DFT results

[CHGNet 0.3.0 (machine-learned potential)] CdSnS (space group P3m1), +2.4% biaxial strain parallel to (0001), zero out-of-plane strain: elastic strain energy = 5.464 meV atom⁻¹, average of the two in-plane principal stresses (tension taken as positive) = 1.433 GPa
[DFT (PBEsol)] Ir2Co5 (space group R-3m), +0.75% (0001) biaxial strain: density of states N(E) averaged over approximately EF ± 0.2 eV = 1.354 states/eV per atom, spin polarisation near the Fermi level = -26.61 %, largest on-site spin moment = 1.723 μB, elastic strain energy = 2.344 meV atom⁻¹, average of the two in-plane principal stresses (tension taken as positive) = 4.394 GPa
[DFT-LDA] Hg4Zn2S3Te3 (space group P3m1) (remark: doubtful: it includes the strain energy of another functional's geometry): ΔEf = -0.3 eV per atom
[DFT (PBEsol)] V2CoIrSi2 (space group P-4m2): volume = 14 Å³ per atom
[DFT (PBEsol)] Lu3IrCo2 (space group P-3m1), constrained to the Sc3IrCo2 lattice: density of states N(E) averaged over approximately EF ± 0.4 eV = 0.454 states/eV per atom, spin polarisation near the Fermi level = 2.97 %, largest on-site spin moment = 0.233 μB
[r²SCAN+D3(BJ)] C5H6N2Se4 (space group P-1), at 6 GPa: calculated Eg = 0.0 eV
[DFT (PBEsol)] Cs2HfClBr5 (space group I4mm) (remark: doubtful): directionally averaged hole effective mass (harmonic mean) = 1.192 m₀
[PBEsol+D3(BJ)] Sn3Te (space group P4/mmm): volume = 28 Å³ per atom
[PET-OMat-S (machine-learned potential)] Co3CuAl3 (space group R3m), -1.5% uniaxial strain along [0001]: elastic strain energy = 2.201 meV atom⁻¹, uniaxial stress σ (positive in tension) = -3.662 GPa
[r2SCAN meta-GGA] In2Al3AsSb4 (space group R3m) (remark: doubtful: the gap is so narrow that the bands may be inverted): directionally averaged hole effective mass (harmonic mean) = 0.147 m₀
[r²SCAN-L] Li2O (space group Pnma), -0.75% [001] uniaxial strain (remark: doubtful: the differences between the cells may be largely numerical noise or rounding): CBM effective mass = 0.81 m₀
[HSE06 hybrid DFT] Mg2CoO3 (space group Immm) (remark: not the ground state; doubtful: a reported test of magnetic order or of stability may not show what is said of it): calculated Eg = 4.1 eV